Calculated properties

Q: What does r2SCAN+rVV10 give for RbLaTiS4 in P21/m?
A: The size of the La NMR quadrupolar coupling CQ is 49.2 MHz, the highest ν_NQR(La) is 10.3 MHz, the zz component of the Ti electric-field-gradient tensor in its principal axis system is -3.42 ×10²¹ V/m², the EFG asymmetry parameter η at the Ti site is 0.31, the size of the Ti NMR quadrupolar coupling CQ is 20.4 MHz and the highest ν_NQR(Ti) is 4.33 MHz.

Q: What does r2SCAN+U+rVV10 give for Mo3SCl7 in Cm?
A: The shortest Mo–S distance is 2.46 Å and the shortest Mo–Cl distance is 2.47 Å.

Task: estimate the r2SCAN+rVV10 result for monoclinic C₂H₁₂F₅N₆Sb in No. 12.
Answer: average Bader volume of Sb 20.1 Å3, average Bader volume of C 4.3 Å3, average Bader volume of N 17.3 Å3, average Bader volume of H 2.6 Å3 and average Bader volume of F 15.3 Å3

Task: estimate the r2SCAN meta-GGA result for YPd2Al3 in P6/mmm.
Answer: E_f -0.9 eV per atom

Task: estimate the r2SCAN meta-GGA result for Ca2Pd2P in Immm.
Answer: average net Bader charge per Ca atom 1.38 e, average net Bader charge per Pd atom -0.88 e and average net Bader charge per P atom -0.99 e

Task: estimate the r2SCAN+rVV10 result for orthorhombic Sr₂BiGeSe₅ in No. 36.
Answer: plasma frequency 2.18 eV, root-mean-square Fermi velocity 10.5 ×10⁵ m/s, ρ0λ product 109 ×10⁻¹⁶ Ω m², smallest principal plasma frequency 0.17 eV, maximum plasma energy ħω_p 3.75 eV and electrical resistivity times electron mean free path (ρ·λ) for transport along the best axis 36.6 ×10⁻¹⁶ Ω m²

Task: estimate the r2SCAN meta-GGA result for La6Ir3In in P21/m.
Answer: plasma frequency 1.58 eV, root-mean-square Fermi velocity 2.22 ×10⁵ m/s, ρ0λ product 47.9 ×10⁻¹⁶ Ω m², smallest principal plasma frequency 1.34 eV, maximum plasma energy ħω_p 1.82 eV and electrical resistivity times electron mean free path (ρ·λ) for transport along the best axis 37.7 ×10⁻¹⁶ Ω m²

Q: What does r2SCAN with spin–orbit coupling give for cubic Na₂HgI₄ in No. 227?
A: The valence-band spin splitting is 0.00 meV, the spin-splitting parameter α of the valence band is 0.00 eV Å, the spin-splitting energy ΔE (CB) is 0.00 meV and the SOC-induced spin-splitting parameter α (conduction band) is 0.00 eV Å.

Q: What does r2SCAN+U+rVV10 give for monoclinic Na₃Li₃CrBr₈ in No. 12?
A: The average net Bader charge per Na atom is 0.87 e, the average net Bader charge per Li atom is 0.91 e, the average net Bader charge per Cr atom is 1.28 e and the average net Bader charge per Br atom is -0.83 e.

Q: What does r2SCAN meta-GGA give for monoclinic MgZr₂TaN₄ in No. 10?
A: The λ_dip (reflectance) is 410 nm and the dip reflectance is 11 %.

Task: estimate the r2SCAN meta-GGA result for LiScOS in P21/c.
Answer: conduction-band density-of-states effective mass 3.4 m0, 300 K effective density of conduction-band states NC 1.6e+20 per cm³, energy separation to the next conduction band 0.00 eV, effective mass (holes) 1.3 m0, hole DOS effective mass 2.0 m0 and Nv at 300 K 7e+19 per cm³

Task: estimate the r2SCAN meta-GGA result for rhombohedral Tl₂AgAl₃F₁₂ in No. 166.
Answer: effective mass of electrons 1.40 m0